Calculated properties

| formula | case | theory | remark | length of the new Si-Ge bond in the product [Å] |
|---|---|---|---|---|
| Si<sub>0.5</sub>Ge<sub>0.5</sub>(100)-(2×1):H (1 H per dimer atom) | reaction Ge-H* + Si3H8 → Ge-SiH2(SiH3)* + SiH4, slab cell with a surface area of 1.22 nm² | r2SCAN+rVV10 | one random arrangement of the alloy | 2.39 |